formula	symmetry	case	functional	remark	result
GaAlAs2 (P-4m2) doped with tellurium to 6.8×10²⁰ cm⁻³ (3.12% of the arsenic sites)	-	atomically ordered alloy, neutral dopants on a regular lattice, r2SCAN cell of the dopant-free crystal, SOC off	LAK on r²SCAN geometries	not checked against measurements; the sampled k-points may miss some valleys	Fermi level relative to the conduction band minimum 0.374 eV
cubic TiN (titanium nitride)	Fm-3m	cleavage fracture on a (100) plane decorated with W_Ti substitutional defects, 2.79 W/nm² (1 per 4 in-plane primitive cells), charge-neutral cell, cleavage between planes 2.12 Å apart, Ti and N outermost on both faces, W on the relaxed post-cleavage surface	DFT (r2SCAN)	-	E_vac − E_F (of the face with W) 2.96 eV
cubic yttrium oxide	-	(F(O)–F(O)) defect complex, charge +1, spin 1/2, about C1 symmetry, nucleus: O with 4 Y at 2.21 to 2.30 Å, 4.66 Å from the atom with the most spin	PBEsol on HSE06 geometries	this charge is never the stable one; the sign means little, as η is near 1	¹⁷O quadrupolar coupling constant C_Q 1.01 MHz
Cu interstitial near the amorphous Al2O3/amorphous InGaZn4O7 interface	-	host a-Al2O3, depth from interface 1: 1.8 Å, bonded neighbors: 4 O at q = +3, 4 O at q = +1	TASK	one site in one model; not converged with the cell's size; the same calculation in HSE06 missed its lab check	effective correlation energy U for defect charge q = +2 1.73 eV
ZnF2(110)	-	ligand transfer F* + SiCl3(CH3) → Cl* + SiFCl2(CH3), which hands Cl to a top Zn atom (originally bonded to 5 F), 1.65 nm² cell	r²SCAN+rVV10	-	Bader charge on the reacting Zn atom in the transition state 1.48 e; Bader charge on the reacting F atom in the transition state -0.83 e; Bader charge on the reacting Si atom in the transition state 2.96 e; Bader charge on the reacting Cl atom in the transition state -0.69 e
α-cristobalite SiO2(101) with 4.9 single silanols per nm²	-	C atom (in C8H21HfN2O; bonded to 3 H and C; one of 4 alike) of the adsorbed product of the step O-Hf(NEt2)3* + H2O → O-Hf(NEt2)2(OH)* + HNEt2 (earlier: Hf(NEt2)4 binds at O-H and loses NEt2 as HNEt2), coverage 0.61 per nm²	PBEsol ΔSCF on r²SCAN+rVV10 geometries	not checked against measurements; the product may have lower forms	core-level C 1s binding-energy shift (relative to C bonded to 3 H and C in gaseous Hf(NEt2)4) -0.02 eV
gaseous Ti(OMe)4(NHMe2)⁺	-	doublet, in loosely held pieces, cation of: (dimethylamine)tetramethoxotitanium	ωB97X-D3(BJ)	DFT may falsely share the charge between the ion's pieces	distance between the closest pair of titanium and oxygen atoms 1.757 Å; distance between the titanium and nitrogen atoms 3.549 Å
amorphous InGaZnO4 (cooled at 3 K/ps)	-	Zn atom (neighbours O at 1.99, 2.00 and 2.13 Å; H at 1.65 Å; nearest metal Zn at 2.64 Å; 1.65 Å from the defect) at an O vacancy holding one H (charge -1; as H on metal; the missing O was bonded to 2 Ga and 2 Zn; nearest metals Ga at 1.6 Å, Zn at 1.7 Å, Zn at 2.0 Å, Ga at 2.5 Å and Zn at 3.4 Å)	LAK ΔSCF on r²SCAN geometries	not checked against measurements; a learned potential made the glass; it may ionize in a larger cell; metals trap two of the electrons, and in HSE06 such forms are almost never as stable as charge +1; without the cell's charged background, about 0.2 eV higher per unit of positive charge	E_B(Zn 2p) − ⟨E_B(Zn 2p, defect-free film)⟩ -0.25 eV
InP (indium phosphide)	-	(B(In)–H(i)) defect complex, charge -1, C3v symmetry, local vibrational mode: the 4th highest of 7 found about its light atoms	DFT (r2SCAN)	the defect has a further local mode, which wasn't calculated	harmonic vibrational frequency 415 1/cm; harmonic LVM frequency ω after D-for-H substitution at the defect 405 1/cm; harmonic LVM frequency for ¹⁰B instead of ¹¹B at the defect B site 429 1/cm
F dopant at the O site of amorphous In-Ga-O with cation ratio In:Ga = 3:1	-	-	HSE06 (relaxed in HSE06)	a learned potential made the glass; not checked against measurements; a lower hop is often missed; one hop doesn't show how mobile it is	σ over sites of the minimum single-hop migration barrier, F at q = +1 0.53 eV
aqueous cleavage of the Si-O bond of Si(OSi(OH)3)F2-OSi(OH)3 (a cluster model of SiO2) by acid hydrolysis with H3O⁺	-	3 extra explicit H2O, [etchant] = 1 M, associative pathway	ωB97M-V/C-PCM//B3LYP-D4	this method missed its lab check; probably too high, as the hydronium must stay beside the bond	Gibbs free energy of the reactant complex relative to the separated reactants at 25 °C 31.0 kJ/mol; relative Gibbs energy of TS1 (Si-O formation, 25 °C, separated reactants taken as zero) 60.1 kJ/mol; Gibbs free energy of the first intermediate (adduct) relative to the separated reactants at 25 °C 61.1 kJ/mol; G(TS2) − G(separated reactants) for H transfer at 25 °C 84.4 kJ/mol; relative free energy at 25 °C of the adduct formed as the second intermediate, with the sum of the isolated reactants set to zero 75.5 kJ/mol; Gibbs free energy of TS3 (H transfer) relative to the separated reactants at 25 °C 84.6 kJ/mol
zinc-blende GaAs	F-43m	As on Ga's site next to Si on Ga's site, charge +1, atom: Si with 4 As at 2.32 to 2.40 Å, part of the defect	DFT (r2SCAN)	-	ground-state partial charge on silicon from Bader analysis 1.28 e
AlN (aluminum nitride)	-	(Li(Al)–V(N)) defect complex, charge +1, atom: Al with 4 N at 1.81 to 2.24 Å and 1 Al at 2.64 Å, 2.6 Å from the defect	PBEsol ΔSCF on r²SCAN geometries	such values missed their lab check, which had only other elements	Al 2p BE shift vs. pristine crystal 1.01 eV
hydroxylated monoclinic HfO2(-111) surface (2.3 terminal OH/nm², 2.3 bridging OH/nm²)	-	C atom (bonded to 3 H and C; one of 6 alike) of intact adsorbed 2,2,6,6-tetramethyl-3,5-heptanedione (enol), adsorbed at an areal density of 0.57/nm²	PBEsol ΔSCF on r²SCAN+rVV10 geometries	its lab check passed, but had no case like this; at best metastable, as a reacted form is lower	BE(C 1s) relative to E_vac of the surface prior to adsorption (single-line experimental calibration) 290.08 eV
gas-phase dissociative ionization e⁻ + As(NHMe)3 → As(NHMe)2⁺ + NHMe + 2 e⁻	-	-	ωB97M-V//ωB97X-D3(BJ)	not checked against measurements	minimum energy thermochemically required for the reaction at 0 K 8.62 eV
amorphous HfO2 capacitor with W(110) electrodes and 6.2 excess O atoms per nm²	-	W atom (bonded to 1 H at 1.89 Å, 1 O at 2.33 Å and 6 W at 2.67 to 3.22 Å; bonded to the added H; in the electrode's outer plane) at H on O's site (1.3 Å outside the electrode's outer plane) in a stack	PBEsol ΔSCF on r²SCAN geometries	atoms' shifts narrowly missed their lab check; one small model of the interface; the stack has a lower, rebuilt form	W 4f7/2 CEBE (zero at E_F, scale calibrated to one measured line) 31.15 eV; ΔBE of W 4f (reference: mean line inside the electrode, defect absent) 0.02 eV; W 4f ΔBE (initial-state part, ref. mean BE inside the electrode without the defect) 0.16 eV; W 4f final-state shift vs. the mean peak position in the electrode interior in the absence of the defect -0.14 eV
freestanding (011)-oriented ZrO2 thin film 8 cation layers thick, cut from the ferroelectric orthorhombic Pca2_1 phase	-	polar direction c, 38 Å² surface cell with 2 F⁻ attached to the positive face and 2 O exchanged for F on the negative face	one-shot HSE06 on r²SCAN+rVV10 orbitals and geometries	not checked against measurements; includes the effect of the field from its faces' net charge; the bare film is only metastable; it may have no barrier to the lower form; only metastable	per-pair energy of placing charges on the bare film's surfaces by reaction with HF and elimination of H2O (negative means energetically favourable) -2.283 eV
cubic Al4Sb3As	P-43m	Rh(Al) center, alloy with ordered site occupancies	r²SCAN+rVV10 with HSE06 band edges	a lower state may be missing	0–0 transition energy for electron capture starting from charge state +1 0.93 eV; relaxation energy for electron capture in charge state +1 0.11 eV; average phonon energy ⟨ħω⟩ for electron trapping at a defect of charge +1 27 meV; S (Huang–Rhys, lower bound) for e⁻ capture at q = +1 4.0; configuration-coordinate crossing-point barrier for electron capture by the +1 charge state 1.58 eV; PL FWHM (300 K, electron capture, initial charge +1) 0.18 eV
F* on Al/Co-terminated CoAl(110)	-	most favorable site of the most weakly adsorbed atom at a surface coverage of 4.4 F atoms per nm² (3 per supercell), the rest left on the surface	rev-vdW-DF2	-	lowest of the three vibrational frequencies of F (host atoms fixed) 157 1/cm; frequency ν of the second stiffest of the three localized F modes with the host held fixed 186 1/cm; F vibrational frequency (highest of three modes, frozen lattice) 335 1/cm
Ge(111):F with one F per top Ge	-	etch step (*Ge)GeF3 + HCl(g) → *GeH + GeClF3(g) (HCl breaking the last Ge-Ge back bond; once the site has reacted with 2 F2), in-plane supercell area: 1.25 nm2	rev-vdW-DF2//r²SCAN+rVV10	not checked against measurements; an adsorbed atom starts beneath the surface	binding energy of the reactant on the surface before reaction (negative if bound) -0.21 eV; energy of reaction at the most favorable site found, from isolated reactants to desorbed products -0.19 eV
GaF3(01-12) (6-fold coordinated site)	-	reaction Ga(C2H5)* + F* + C2H6(g) → Ga(C2H5)2* + HF(g) at a top Ga atom (originally bonded to 6 F), in-plane supercell area: 2.01 nm2	r²SCAN+rVV10	not checked against measurements; a state may be metastable	reaction energy of ligand uptake 2.81 eV
vacant O site near the amorphous HfO2/monolayer WSe2 interface	-	in a-HfO2, 4.6 Å from interface 1, site bonded to 4 Hf, E_F at the monolayer WSe2 VBM, referenced to molecular O2	HSE06+D3(BJ)	one site in one model; a lower structure may be missing; not checked against measurements	E_form(q = +2) 2.80 eV
HfZrO4	Pc	F on O's site next to Ga on Hf's site, polar orthorhombic phase, Hf and Zr in alternate (001) planes, charge +1, spin 1/2, on the O site with 2 Hf and 1 Zr at a mean 2.11 Å, about C1 symmetry, nucleus: Ga with 5 O at 1.89 to 2.05 Å, part of the defect, 2.02 Å from the atom with the most spin	PBEsol on HSE06 geometries	a lower, rearranged state exists	e²qQ/h for ⁶⁹Ga -13.0 MHz; integrated spin magnetization in the atom's Voronoi volume -0.007 electrons
zircon-type ZrSiO4	-	(La(Zr)–H(i)) defect complex, charge +2, spin 1, about C1 symmetry, nucleus: La with 8 O at 2.32 to 2.48 Å and 1 H at 2.67 Å, part of the defect, 4.73 Å from the atom with the most spin	DD-PBE0 on HSE06 geometries	the defect's images may have set the spin's place; the isotropic part lacks core polarization	isotropic HFCC for lanthanum-139 21.8 MHz; axial component T of the ¹³⁹La A-tensor (A∥ = a_iso + 2T) 7.48 MHz